DFT results

r²SCAN gives MgGa9Al2 (P6/mmm) a number of interstitial electrons per formula unit of 0.04. r²SCAN predicts that LuPtP (P-6m2) has an EFG tensor eigenvalue Vzz for Lu of 1.96 ×10²¹ V/m², an EFG asymmetry parameter η at the Lu site of 0.00, a Lu quadrupolar coupling constant CQ (absolute value) of 166 MHz, a highest NQR transition frequency for Lu of 35.5 MHz, an EFG tensor eigenvalue Vzz for P of -4.10 ×10²¹ V/m² and an EFG asymmetry parameter η at the P site of 0.00.